Simulation summary

formula  system  method  remark  E(0/−1) - E_VBM [eV]  E_CBM - E(0/−1) [eV]
baddeleyite-type HfO2  Cu_i center, spin magnetic moments of 1 and 0 μB in charge states 0 and -1, respectively  HSE06  one charge is never the lowest (negative U)  4.72  0.99